DFT results

* scandium zirconium nitride (ScZr6N8) [Fm-3m, no. 225]: r2SCAN volume-normalized absorption cross section of a small nanosphere in water (400–700 nm) 12 μm²/μm³, volume-normalized absorption cross section of a small nanosphere in water (700–1350 nm) 27 μm²/μm³
* C6H4LiNO3 [C2/c]: r2SCAN+rVV10 shifted to the HSE06 gap n (E ∥ b, λ = 589 nm) 1.53, index of refraction at 589 nm for light polarized 21° from the c-axis 1.87, n(589 nm) at 12° from the a axis 2.15
* Mg8Pt2Si [Immm]: r2SCAN Pt 5d orbital occupancy per atom 9.5, normalized first moment of the occupied Pt 5d projected density of states about EF -3.44 eV, Si 3p orbital occupancy per atom 4.3, normalized first moment of the occupied Si 3p projected density of states about EF -2.83 eV
* Sc3RhGa5 intermetallic [Amm2, no. 38]: r2SCAN interband imaginary permittivity ε″ at 0.5 eV 35, interband imaginary permittivity ε″ at 0.75 eV 27, interband imaginary permittivity ε″ at 1 eV 31, interband imaginary permittivity ε″ at 1.25 eV 28, interband imaginary permittivity ε″ at 1.5 eV 26, interband imaginary permittivity ε″ at 2 eV 23